First-principles data

Task: estimate the RPBE//rev-vdW-DF2 result for CH3N(CH3)CH2CH2NCH3(a) → CH3NCH2CHN(CH3)CH3(a) + H(a) on NiSi(111)-Ni/Si.
Answer: transition-state energy relative to the adsorbed reactant 1.44 eV

Q: What does PBE0-D3(BJ)//ωB97X-D3(BJ) give for the gas-phase dissociative ionization e⁻ + GeH3(iBu) → GeH3 + iBu⁺ (rearranged) + 2 e⁻ (remark: not checked against measurements)?
A: The thermodynamic energy threshold E_thr at 0 K is 9.54 eV.

Q: What does r²SCAN+rVV10 give for an orthorhombic (Pca2_1) Hf0.5Zr0.5O2(001) ferroelectric capacitor with Mo(110) electrodes at zero bias (8 cation planes thick, ordered alloy, bcc Mo strained to fit the film, abrupt single-domain model, polarization counted from cubic fluorite, with 1/2 O removed and 1/2 N added for each outermost cation at its top interface, polarized away from the top interface) (remark: the same calculation in HSE06 missed its lab check)?
A: The n-type SBH (polarization away from the interface) is 1.51 eV, the electron barrier height for polarization directed toward the interface is 1.43 eV, the hole barrier height for polarization directed away from the interface is 3.10 eV and the p-type SBH (polarization into the interface) is 3.18 eV.

Q: What does r²SCAN give for a metal with a share of the trapped electrons at an O vacancy holding one H (charge -1; with two electrons trapped on metals) in InGaZnO4 in a low-density amorphous state at 4.75 g/cm³ (remark: such values missed their lab check, which had only other elements; a learned potential made the glass; some sites may ionize in a larger cell; some sites aren't minima in HSE06; some sites include a lasting rearrangement of the glass; most sites are probably less stable than at charge +1)?
A: The mean absolute nuclear quadrupole coupling constant C_Q of indium-115 across 26 sites where that atom is indium is 287 MHz, the lower end of the range of ¹¹⁵In C_Q magnitudes at 26 indium sites is 118 MHz, the ¹¹⁵In C_Q magnitude (max. of 26 In sites) is 454 MHz, the variability (1 SD) in the magnitude of the ¹¹⁵In QCC (C_Q) across 26 In-occupied sites is 94 MHz, the ¹¹⁵In C_Q magnitude (mean of the 5 sites with 2 O neighbors) is 367 MHz and the ¹¹⁵In C_Q magnitude (mean of the 9 sites with 3 O neighbors) is 321 MHz.

Task: estimate the LDA result for rutile TiO2 with 1 Ti replaced by Ge in a supercell of 8 formula units ((110) film clamped to the lattice of SnO2, space group P1, the ideal rutile cell's axes a ≤ b, single domain at 0 K and fixed strain) (remark: the same calculation in r2SCAN+rVV10 missed its lab check; for one orientation of the dopants; the cell is polar, so this may be a frozen ferroelectric's response; undoped rutile TiO2 comes out much too soft).
Answer: effective out-of-plane k value over ±1 MV/cm 56.9, induced out-of-plane polarisation at a field of 1 MV/cm, in the stiffer sense 4.53 μC/cm2 and ESD (1 MV/cm, field normal to film, stiffer sense) 2.23 J/cm³

Task: estimate the r²SCAN+rVV10 result for an N atom (in C9H24HfN3O3; bonded to 2 C and Hf) of the adsorbed product of the step O-Hf(NEtMe)3* + O3 → O-Hf(NEtMe)2(NMeCHMe-OOOH)* (earlier: Hf(NEtMe)4 binds at O-H and loses NEtMe as HNEtMe) on HfO2(-111) (monoclinic, hydroxylated, 2.3 terminal OH nm⁻² + 2.3 bridging OH nm⁻²) (coverage 0.76 per nm²) (remark: the product may have lower forms).
Answer: shortest N–C bond length 1.45 angstrom, maximum bond distance r_max(N–C) 1.46 angstrom, N–Hf bond length 2.07 angstrom and height above the topmost non-hydrogen atom of the adsorbate-free surface 2.8 angstrom

Task: estimate the r²SCAN + Boltzmann transport with a constant relaxation time result for hexagonal HfBe2 in P6/mmm (r2SCAN structure) (remark: this method missed its lab check on Hall coefficients for a constant mean free path; the lattice has imaginary phonons at 295 K in one or more functionals).
Answer: ordinary low-field Hall coefficient RH for B ∥ a at 295 K (negative for electrons) 0.732 ×10⁻¹⁰ m³/C, ordinary Hall resistivity per unit field ρH/B at 295 K for weak B along c (negative for electron-like conduction) 3.48 ×10⁻¹⁰ m³/C and orientation-averaged normal Hall coefficient at 295 K (low field, negative for n-type conduction) 1.65 ×10⁻¹⁰ m³/C

Q: What does scalar-relativistic ωB97M-V give for a free pair of neutral antimony and tantalum atoms (lowest electronic state found, head-on collision, by centre-of-mass energy) (remark: not checked against measurements)?
A: The distance of closest approach at 300 eV is 0.989 angstrom, the distance of closest approach at 1000 eV is 0.741 angstrom and the distance of closest approach at 3000 eV is 0.546 angstrom.

Q: What does HSE06//r²SCAN+rVV10 give for zinc-blende ZnS(110), with one H2S for each top Zn, a third of them split into SH and H (remark: the surface is metastable, as it has a lower form; a thin slab's edges, which may be those of its other face)?
A: The VBM vs. vacuum is -6.06 eV and the absolute CBM position (vacuum level at 0) is -2.33 eV.

Task: estimate the rev-vdW-DF2 result for CCHCHCCHC adsorbed on Co(0001).
Answer: Bader charge on the adsorbate (net) -1.39 e, adsorbate-induced work function change, one adsorbate per 0.85 nm² -0.67 eV and ω_max of the adsorbate (harmonic) 3055 cm^-1

Task: estimate the rev-vdW-DF2 result for Mo(CO) on O-precovered Mo(110) (8.0 O/nm²) (1.12 nm² cell) (remark: this method missed its lab check on clean surfaces; the layer rearranges into a higher form than its reference, and a lower one may exist).
Answer: formation energy relative to Mo(s), CH4(g), H2O(g) and H2(g) 2.46 eV and coverage-induced change in adsorption energy from the clean surface (positive if weaker) 0.77 eV

Q: What does ωB97X-D3(BJ) give for the product complex of the vapor-phase ligand redistribution MoO2F2 + AlI3 → MoO2FI + AlFI2 (singlet)?
A: The Al-F bond distance (bond that forms during the reaction) is 1.73 angstrom and the Mayer bond order of the Al–F bond formed in the reaction is 0.77.

Task: estimate the r²SCAN + T-matrix and Boltzmann transport result for Mn on C's site in 4H-SiC in P63mc (4H polytype, quasi-cubic (k) C site, charge +2, 3 unpaired electrons, Mn relaxed off the site, like an interstitial beside a vacancy, no free-carrier scattering, averaged over directions) (remark: this method missed its lab check on dopants that give free carriers; the defect's scattering is probably a little low; leaves out scattering by the defect's spin or reorientation).
Answer: defect density required to reduce the lattice thermal conductivity by 10% at 300 K 1.8e+18 cm⁻³ and defect density required to reduce the lattice thermal conductivity by 50% at 300 K 3.2e+19 cm⁻³

Task: estimate the r²SCAN+rVV10 result for Hf0.5Zr0.5O2 in the tetragonal P42/nmc structure with Ba replacing 3.12% of the cations, charge-balanced by vacancies on 1.56% of the O sites (clamped to the polar phase's (111) plane at -1% biaxial strain, in its own lowest orientation, one quasi-random Zr16Hf15BaO63 cell) (remark: the tetragonal cell is distorted, and is tetragonal only on average).
Answer: effective coordination number of Ba 8.4, d_mean(Ba), bond length 2.623 angstrom, effective coordination number of Hf 6.6, d_mean(Hf), bond length 2.124 angstrom, effective coordination number of Zr 6.9 and d_mean(Zr), bond length 2.159 angstrom

Task: estimate the r²SCAN result for O at the N position (ON) in w-AlN (in its lowest form at each charge) (remark: not checked against measurements).
Answer: Ω_rel for q = -1 with EF at the valence-band maximum 5.1 Å3, relaxation volume for q = -1, EF at the CBM -1.7 Å3, gradient of formation energy against tensile biaxial strain, (001) plane, charge -1, p-type limit (EF at VBM) -153 meV/%, strain sensitivity of the defect formation energy under [100] uniaxial tensile stress, signed minimum over orientations (q = -1, Fermi level at VBM) -69 meV/% and maximum strain derivative of the defect formation energy over orientations, uniaxial tension along [100], charge state -1, Fermi level at the VBM -26 meV/%

Q: What does PBE0-D3(BJ) give for gaseous Ir(hfac)(CO)2 (hfac: hexafluoroacetylacetonate)?
A: The μD is 0.81 D, the highest occupied molecular orbital energy is -7.57 eV, the computed HOMO/LUMO gap, ΔE(H-L) is 4.36 eV, the ZPE is 226.3 kJ/mol and the Sm° (T = 298 K) is 555 J/(mol K).

Task: estimate the HSE06 ΔSCF on r²SCAN+rVV10 geometries result for a surface Al atom (bonded to 3 O, and to I of the adsorbate; 0.4 Å above the adsorbate-free surface's top heavy atom; one of 3 alike) beside reacted TiI4 (split into I3Ti (on Al and O) and I (on Al)) on bare, unpassivated (0001) surface of the α polymorph of Al2O3 (coverage 0.73 per nm²) (remark: its lab check passed, but had no case like this; other products may be lower).
Answer: ΔEB(Al 2p3/2) relative to the substrate line 0.40 eV

Task: estimate the HSE06 on r²SCAN geometries result for an O atom (bonded to 3 In and 1 Zn; 2.50 Å from the defect) at an O vacancy (charge 0; the missing O was bonded to 3 In and 1 Zn; nearest metals Zn at 1.9 Å, In at 2.0 Å, In at 2.1 Å, In at 2.3 Å and In at 3.7 Å) in amorphous 4:1:1 indium-gallium-zinc oxide (remark: such values missed their lab check; a learned potential made the glass; it may ionize in a larger cell).
Answer: ¹⁷O QCC (C_Q) 4.78 MHz

Task: estimate the r²SCAN result for interstitially incorporated Ti in amorphous Ti35Al15N50 (relaxed from the largest voids, mean over sites) (remark: this method missed its lab check; a learned potential made the glass; the glass settled further at some sites; some hops end in hardly any well; some hops don't start from their lowest state; single hops understate the barrier to diffusion).
Answer: minimum single-hop barrier 2.07 eV and E_sol at the saddle point of the easiest hop, referenced to bulk Ti 0.96 eV

Task: estimate the r²SCAN+rVV10 result for free-standing h-BN monolayer with an Sb adatom.
Answer: equilibrium charge state at midgap 0.00 e

Task: estimate the r²SCAN+rVV10 result for layered hexagonal phase of GaN with a lutetium cation fraction of 16.7%, constrained to stay flat (clamped to the wurtzite phase's (0001) plane at -1% biaxial strain, one quasi-random Ga40Lu8N48 cell).
Answer: average Bader charge per Ga atom 1.67 e, average Bader charge per Lu atom 1.96 e and average Bader charge per N atom -1.71 e

Q: What does ωB97M-V//ωB97X-D3(BJ) give for gaseous GeF3I (name: trifluoroiodogermane)?
A: The ΔE_relax (cation, neutral geometry → cation geometry) is -0.41 eV and the energy of the relaxed anion relative to the anion at the neutral geometry is -1.41 eV.

Task: estimate the RPBE//rev-vdW-DF2 result for the surface reaction cyclo[CH2CH2CH2CH2CH2](ads) → cyclo[CH2CH2CH2CH2CH](ads) + H(ads) on Rh(111).
Answer: transition-state energy referenced to the vapour-phase reactant 1.11 eV

Task: estimate the rev-vdW-DF2 on r²SCAN+rVV10 geometries result for the reaction Ti-O + H2O → Ti-OH + H-O of one molecule with one Ti-O bond in TiSi2O6 glass (at one 1.79 Å bond picked as typical, with the attacked Ti bonded to 4 O, and the leaving O to 1 Si and 1 Ti at an angle of 165° to the bond) (remark: the same calculation in r2SCAN+rVV10 missed its lab check on reaction energies; a learned potential made the glass; other bonds change too; the search is unsure in glasses with a metal; the attacked bond doesn't fully break; counted from a lower form of the glass).
Answer: product-state energy with the free molecule plus empty glass as the zero of energy (negative = more stable) 0.10 eV